Simulation summary

pristine (111) facet of Ir, ordered monolayer of the amine C10H6F17N (R-NH2 → RNH2*, R = 1H,1H,2H,2H-perfluorodecyl), 2.24 molecules/nm², 1 per cell | optB88-vdW on rev-vdW-DF2 geometries (remark: not checked against measurements; a thicker slab probably binds a little more strongly) | reaction energy per molecule relative to the uncoated surface and gas-phase molecules (negative = favorable): -2.43 eV
θ-alumina (C2/m), Hf on the Al site paired with Si on the Al site, charge +1, spin 1/2, on the Al site with 4 O at a mean 1.77 Å and the Al site with 6 O at a mean 1.93 Å, about Cs symmetry, nucleus: Al with 6 O at 1.84 to 2.01 Å, 4.38 Å from the atom with the most spin | PBEsol on HSE06 geometries (remark: this charge is never the stable one; the isotropic part lacks core polarization) | isotropic hyperfine parameter a for ²⁷Al: 46.9 MHz | ²⁷Al anisotropic hyperfine constant b (A∥ = a + 2b): 1.44 MHz
α-cristobalite SiO2(101) with 4.9 single silanols per nm², band of the antisymmetric deformation of CH3 bonded to N (12 modes per cell) at the reacting site after the step O-H* + HfCp(NMe2)3 → O-Hf(NMe2)3* + CpH, 1.6 nm² cell | r2SCAN+rVV10 (remark: such values missed their lab check in r2SCAN+rVV10; the product may have lower forms) | intensity-weighted band center in the harmonic approximation: 1479 cm^-1 | harmonic band position after H → D exchange: 1065 cm^-1
amorphous In-Ga oxide (In:Ga = 1:2), O atom (bonded to 2 In and 2 Ga; 3.17 Å from the defect) at an O vacancy (charge 0; the missing O was bonded to 3 Ga; nearest metals Ga at 1.6 Å, Ga at 1.7 Å, Ga at 2.3 Å, Ga at 2.9 Å and Ga at 3.1 Å) | r²SCAN (remark: not checked against measurements; a learned potential made the glass; with the core hole its sign may differ) | O 1s binding energy shift without final-state effects, relative to the O average in the defect-free film: 0.15 eV | initial-state contribution to the O 1s binding energy shift, referenced to the same atom with no defect present: -0.09 eV
indium phosphide (F-43m), P primary knock-on atom (PKA), primary knock-on atom with 4 bonds to In, given 15.7 eV of kinetic energy along [0.17 -1 0.01], 48° from head-on with a bonded neighbor, aimed 1.7 Å wide of the In atom 4.6 Å ahead, one 144-atom simulation at 0 K | PBEsol on r2SCAN geometries (remark: not checked against measurements) | maximum potential energy along the trajectory relative to the perfect crystal: 11.22 eV
monoclinic zirconia, Mo on the Zr site, charge +1, spin 1/2, about C1 symmetry, nucleus: Mo with 7 O at 1.88 to 2.31 Å, part of the defect and with the most spin | r2SCAN on HSE06 geometries (remark: not checked against measurements) | molybdenum-95 NQCC: 9.89 MHz
H interstitial in amorphous In-Ga-Zn-O (In:Ga:Zn = 10:1:1), sample-averaged | HSE06 + transition-state theory with r2SCAN prefactors (remark: a learned potential made the glass; the activation energy is too high, to judge by measurements) | defect diffusivity at 100 °C in charge state +1, as log10(D in cm²/s): -19.4 | defect diffusivity at 200 °C in charge state +1, as log10(D in cm²/s): -15.6 | defect diffusivity at 300 °C in charge state +1, as log10(D in cm²/s): -13.1 | defect diffusivity at 400 °C in charge state +1, as log10(D in cm²/s): -11.3
amorphous oxide of In and Zn in the atomic ratio 1:5, O atom (bonded to 4 Zn; 3.73 Å from the defect) at interstitial H (charge -1; as H on metal; nearest metals In at 1.8 Å, Zn at 2.7 Å, In at 2.8 Å, Zn at 2.9 Å and Zn at 2.9 Å) | r²SCAN (remark: not checked against measurements; a learned potential made the glass; usually not the lowest form at this charge; includes a lasting rearrangement of the glass; without the cell's charged background, about 0.2 eV higher per unit of positive charge; with the core hole its sign may differ) | O 1s binding energy shift without final-state effects, relative to the O average in the defect-free film: 0.34 eV | initial-state contribution to the O 1s binding energy shift, referenced to the same atom with no defect present: 0.02 eV
pristine rhodium (111) substrate, surface Rh atom (bonded to 9 Rh, and to C and 2 Co of the adsorbate; 0.1 Å above the adsorbate-free surface's top heavy atom) beside intact adsorbed dicobalt hexacarbonyl tert-butylacetylene, surface concentration Γ = 1.01 nm⁻² | r2SCAN+rVV10 (remark: partly dissociated, with a bond stretched by over 18%; at best metastable, as a reacted form is lower) | length of the shortest rhodium–rhodium bond: 2.68 Å | longest Rh-Rh bond distance: 2.75 Å | substrate–adsorbate bond distance d(Rh–C): 2.01 Å | shortest Rh–Co bond length to the adsorbate: 2.59 Å | longest Rh–Co bond length to the adsorbate: 2.71 Å
Int-1 in the proton-assisted (H3O⁺) aqueous hydrolysis of the Si-N bond in the silicon nitride model Si(NH2)2(OH)-NHSiH3, 4 further explicit waters, etchant at 1 mol/L, associative path; at this point: adduct | ωB97M-V/SMD//B3LYP-D4 | Si-N Wiberg bond order (bond to the leaving group): 0.77 | IAO charge on the central Si atom: 1.77 e | leaving N atom charge (IAO): -1.19 e
H at an interstitial site in amorphous In-Mg oxide (In:Mg = 5:1 at. ratio), simulation cell of 145 atoms, sample ID 4 | HISS + transition-state theory with r2SCAN prefactors (remark: a learned potential made the glass; the activation energy is too high, to judge by measurements on In-Ga-Zn oxides) | Arrhenius Ea of defect diffusivity D, charge +1, 100–400 °C: 1.09 eV | log₁₀(D₀ / cm² s⁻¹) for charge state +1, 100–400 °C: -1.1
bare Si0.5Ge0.5(100), with buckled dimers (p(2×2)), C atom (in C9H17HfN2; bonded to 3 H and N; one of 4 alike) of reacted HfCp(NMe2)3 (split into C9H17HfN2 (on Ge) and C2H6N (on Si)), coverage 0.82 per nm² | r2SCAN ΔSCF on r2SCAN+rVV10 geometries (remark: not checked against measurements; one random arrangement of the alloy; other products may be lower) | shift in C 1s core-electron binding energy (CEBE) from C coordinated to 3 H and one N in an isolated HfCp(NMe2)3 molecule: 0.37 eV | C 1s core-level shift in the initial-state approximation, referenced to C bonded to 3 H and N in gaseous tris(dimethylamido)cyclopentadienylhafnium: 1.42 eV | ΔBE_final(C 1s) (screening term, vs C bonded to 3 H and N in gas-phase HfCp(NMe2)3): -1.05 eV